DFT results

HSE06 on r2SCAN geometries run on a-InGaZnO4 at a low density of 5.24 g/cm³, In atom (neighbours O at 2.09, 2.10, 2.10, 2.14 and 2.23 Å; nearest metal Zn at 2.93 Å; 3.35 Å from the defect) at interstitial H (charge 0; as H on metal; nearest metals Zn at 1.8 Å, Ga at 3.1 Å, Zn at 3.2 Å, In at 3.2 Å and In at 3.3 Å) (remark: a learned potential made the glass; this form is never the stable one in HSE06) finished: net s spin on the atom (in its PAW sphere) = -0.001 electrons, net p spin on the atom (in its PAW sphere) = -0.001 electrons, net d spin on the atom (in its PAW sphere) = 0.000 electrons